Simulation summary

DFT (PBEsol) gives NbW2CN2 (space group P-6m2) (+2.4% uniaxial strain along [0001], other dimensions held) a density of states within about 0.2 eV of the Fermi level of 0.307 states/eV per atom.

r2SCAN meta-GGA predicts that AgCu2Sn (space group F-43m) has a density of states within about 0.2 eV of the Fermi level of 0.214 states/eV per atom and a mean Fermi velocity of 12.62 10⁵ m/s.

optB88-vdW gives Hf3TiN4 (space group I4/mmm) (-1.2% biaxial strain in the (001) plane) a density of states within about 0.2 eV of the Fermi level of 0.350 states/eV per atom.

optB86b-vdW gives AgCu₃Ni₂Sn₂ (space group #38) a density of states within about 0.2 eV of the Fermi level of 0.457 states/eV per atom.

PBEsol+SOC predicts that zinc blende gallium bismuthide has a density of states within about 0.2 eV of the Fermi level of 0.138 states/eV per atom.

DFT (PBEsol) gives LuIn₂Al (space group #123) (remark: doubtful: the k-mesh, or the interpolation on it, may be too coarse) a density of states within about 0.2 eV of the Fermi level of 0.459 states/eV per atom and a mean Fermi velocity of 6.454 10⁵ m/s.

WC gives α-Zr (space group P63/mmc) (+3.38% shear strain between [0001] and [1-100]) a density of states within about 0.2 eV of the Fermi level of 1.043 states/eV per atom and a mean Fermi velocity of 3.157 10⁵ m/s.

DFT (PBEsol) gives TaPtSi₂ (space group #31) a density of states within about 0.2 eV of the Fermi level of 0.533 states/eV per atom.

DFT (PBE) gives cubic strontium cobaltite (ε_biax = -0.8% in the (001) plane) a density of states within about 0.2 eV of the Fermi level of 0.680 states/eV per atom, a spin polarisation near the Fermi level of -74.43 %, a largest spin moment on one atom of 1.847 μB, an energy relative to the unstrained cell of 0.620 meV/atom and a mean in-plane stress, positive in tension of -1.307 GPa. As measured, unstrained SrCoO3 (cubic perovskite, Pm-3m) has an ordered moment of 2.1 μB (polycrystal, for Co, electrochemical synthesis).

r²SCAN+SOC gives Al₄NbRu₅ (space group #83) a density of states within about 0.2 eV of the Fermi level of 0.510 states/eV per atom.

DFT (PBE) predicts that ordered Si₀.₅Ge₀.₁₂₅Sn₀.₃₇₅ (space group #3) (+0.75% [001]/[010] shear strain) has a density of states within about 0.2 eV of the Fermi level of 0.031 states/eV per atom.

WC gives a 2D slab of AlGaCuS₄ a density of states within about 0.2 eV of the Fermi level of 0.342 states/eV per atom.